First-principles data

YPd2Sn(10-10) surface (P63/mmc), 11.8 Å film by optB86b-vdW => work function 3.79 eV